Computed values

Task: estimate the HSE06 result for SnGe3 in Imm2.
Answer: formation energy per atom 0.1 eV/atom